Simulation summary

Strontium-site iridium (Ir$_{Sr}$) in tausonite (strontium titanate) was studied in DD-RSH-CAM, where its minimum Ir–O interatomic distance in charge state 0 equals 1.96 Å, its displacement of Ir from the lattice site in charge state 0 equals 1.53 Å, its minimum Ir–O interatomic distance in charge state -1 equals 2.06 Å and its displacement of Ir from the lattice site in charge state -1 equals 1.65 Å.
Lithium-site iridium (Ir$_{Li}$) in ferroelectric lithium niobate was studied in DD-RSH-CAM, where its minimum Ir–O interatomic distance in charge state +3 equals 1.95 Å, its displacement of Ir from the lattice site in charge state +3 equals 0.25 Å, its minimum Ir–O interatomic distance in charge state +2 equals 2.02 Å, its displacement of Ir from the lattice site in charge state +2 equals 0.29 Å, its minimum Ir–O interatomic distance in charge state -2 equals 1.99 Å and its displacement of Ir from the lattice site in charge state -2 equals 0.98 Å.
Titanium-site iridium (Ir$_{Ti}$) in PZT 50/50 (R3m) was studied in DFT-HSE06, where its minimum Ir–O interatomic distance in charge state -5 equals 1.99 Å and its displacement of Ir from the lattice site in charge state -5 equals 1.25 Å.
Ir on Dy's site in Dy2O3 (Ia-3) (on the 8a site with 6 O neighbours at a mean 2.28 Å) was studied in DFT-HSE06 (remark: this charge state isn't settled), where its minimum Ir–O interatomic distance in charge state 0 equals 2.13 Å, its displacement of Ir from the lattice site in charge state 0 equals 0.00 Å, its minimum Ir–O interatomic distance in charge state -3 equals 1.98 Å, its displacement of Ir from the lattice site in charge state -3 equals 1.32 Å, its minimum Ir–O interatomic distance in charge state -4 equals 2.04 Å and its displacement of Ir from the lattice site in charge state -4 equals 1.44 Å.
Within DD-RSH-CAM, magnesium-site iridium (Ir$_{Mg}$) in normal spinel magnesium aluminate is found to have a minimum Ir–O interatomic distance in charge state 0 of 2.07 Å, a displacement of Ir from the lattice site in charge state 0 of 0.00 Å, a minimum Ir–O interatomic distance in charge state -2 of 1.91 Å, a displacement of Ir from the lattice site in charge state -2 of 0.82 Å, a minimum Ir–O interatomic distance in charge state -3 of 1.95 Å and a displacement of Ir from the lattice site in charge state -3 of 0.82 Å.
Silicon-site iridium (Ir$_{Si}$) in zircon-type ZrSiO$_{4}$ was studied in DFT-HSE06, where its minimum Ir–O interatomic distance in charge state +3 equals 1.73 Å, its displacement of Ir from the lattice site in charge state +3 equals 0.26 Å, its minimum Ir–O interatomic distance in charge state +2 equals 1.74 Å, its displacement of Ir from the lattice site in charge state +2 equals 0.29 Å, its minimum Ir–O interatomic distance in charge state +1 equals 1.80 Å and its displacement of Ir from the lattice site in charge state +1 equals 0.00 Å.